r²SCAN gives hexagonal Ca3Zn4P2 (space group P-62m, #189) a Ca-3d N(E_F) per eV per Ca atom of 0.13, a Zn-3d N(E_F) per eV per Zn atom of 0.005 and a P-3p N(E_F) per eV per P atom of 0.063.
r²SCAN gives hexagonal YPd3 (space group P63/mmc, #194) an elastic shear modulus of 46.6 GPa, a tensile modulus of 125 GPa, a lateral contraction ratio ν of 0.35, a mass per unit volume of 9.78 g/cm3, a bulk modulus (K) of 135 GPa and an A^U of 0.12.
r²SCAN predicts that orthorhombic Ca2IrPtAl4 (space group Amm2, #38) has a Ca-3d N(E_F) per eV per Ca atom of 0.35, an Ir-5d N(E_F) per eV per Ir atom of 0.37, a Pt-5d N(E_F) per eV per Pt atom of 0.15 and an Al-3p N(E_F) per eV per Al atom of 0.43.
r²SCAN predicts that rhombohedral Y2Zn15Ga2 (space group R-3m, #166) (remark: metallic, and in good metals electrons carry most of the heat) has a bulk/shear modulus ratio of 1.48, a longitudinal sound velocity of 4.94 km/s, a shear wave velocity of 2.95 km/s, a mean sound velocity v_m of 3.26 km/s, a Debye temperature (Θ_D) of 388 K and a κ_L,min of 0.96 W m⁻¹ K⁻¹.
r²SCAN gives monoclinic ZrTa5Ru6 (space group P2/m, #10) a R(450 nm) of 55 %, a R(550 nm) of 52 %, a R(633 nm) of 54 % and a R(650 nm) of 54 %.
r2SCAN+U+rVV10 predicts that tetragonal Tl2CrCl4 (space group I4/mmm, #139) has a net magnetization of 0.24 T and a degree of spin polarisation at the Fermi energy of 100 %.
r²SCAN predicts that tetragonal Ba2V2OSe2F2 (space group I4/mmm, #139) has an effective mass of holes in the a–b plane of 1.6 m_0.
r2SCAN+rVV10 predicts that NaPbScCl6 (space group P-31c) has an E_hull of 25 meV per atom, an E_coh per atom of 3.87 eV/atom, a mass per unit volume of 3.37 g/cm3 and a DFT+SOC formation energy of -2.023 eV/atom.